First-principles data

(111) face of TiN with a complete NH adlayer in the bulk-continuation nitrogen sites, reaction N-H* + MoF6 → N-MoF5* + HF, 0.93 nm² cell, gas at 10 Pa
functional: transition-state theory on r2SCAN+rVV10
remark: this method missed its lab check on sticking probabilities; crowded by its periodic images; the adsorbed molecule is an ion
activation energy of the reaction from the adsorbed state, from the local Arrhenius slope at 250 °C: 1.57 eV
log10 of the forward prefactor in s⁻¹ at 250 °C, with the adsorbed state as the initial state: 10.8
base-10 logarithm of the unimolecular rate constant from the adsorbed state in s⁻¹ at 250 °C: -4.3

bare copper(100), reaction [C6H6N]* + MoCl5 → Cl* + [C6H6N]MoCl4* at a full inhibitor layer of aniline (bound by aniline → C6H6N* + ½ H2; 3.9 per nm²), 1.01 nm² cell, gas at 10 Pa
functional: transition-state theory on rev-vdW-DF2//r2SCAN+rVV10
remark: not checked against measurements; from a constrained structure, not a true saddle; the adsorbed precursor is ionized, so this holds only at about one per cell; the top may be a constrained point on the way into the layer; with estimated vibrations
activation energy of the reaction from the adsorbed state, from the local Arrhenius slope at 400 °C: 1.86 eV
base-10 logarithm of the unimolecular rate constant from the adsorbed state in s⁻¹ at 400 °C: -1.1

wurtzite CoO(0001) with 5.7 bridging OH per nm² (a model of native cobalt oxide), reaction [C4H9S]* + Ru(tmm)(CO)3 → [C4H9S]Ru(tmm)(CO)2* + CO (Ru(tmm)(CO)3 = tricarbonyl(trimethylenemethane)ruthenium) at a full inhibitor layer of butanethiol (bound by BuSH + OH* → C4H9S* + H2O; 5.7 per nm²), 1.40 nm² cell, gas at 10 Pa
functional: transition-state theory on rev-vdW-DF2//r2SCAN+rVV10
remark: not checked against measurements; from a constrained structure, not a true saddle; this method nearly closes the oxide's gap; with estimated vibrations
activation energy of the reaction from the adsorbed state, from the local Arrhenius slope at 250 °C: 6.71 eV
base-10 logarithm of the unimolecular rate constant from the adsorbed state in s⁻¹ at 250 °C: -51.6
base-10 logarithm of the reactive sticking coefficient, 250 °C: -67.1

bare cobalt(0001), reaction CCTBA → C12H9Co2O6* + H* (by C-H scission; CCTBA = dicobalt hexacarbonyl tert-butylacetylene), 1.47 nm² cell, gas at 10 Pa
functional: transition-state theory on r2SCAN+rVV10
remark: this method missed its lab check on sticking probabilities; with estimated vibrations
activation energy of the reaction from the adsorbed state, from the local Arrhenius slope at 250 °C: 0.33 eV
log10 of the forward prefactor in s⁻¹ at 250 °C, with the adsorbed state as the initial state: 13.0
base-10 logarithm of the unimolecular rate constant from the adsorbed state in s⁻¹ at 250 °C: 9.8
log10 of the backward rate constant (s⁻¹) at 250 °C: 3.6
base-10 logarithm of the reactive sticking coefficient, 250 °C: 0.0